Calculated properties

We ran r2SCAN+rVV10 shifted to the HSE06 gap on the sodium silver plutonium bromide NaAg2PuBr6 (R-3, rhombohedral) and found that its static refractive index n(0) is 1.86, its optical permittivity ε_opt is 3.45, its n at 589 nm is 1.89, its static electronic birefringence is 0.021, its birefringence at a wavelength of 589 nm is 0.025 and its Abbe no. is 35.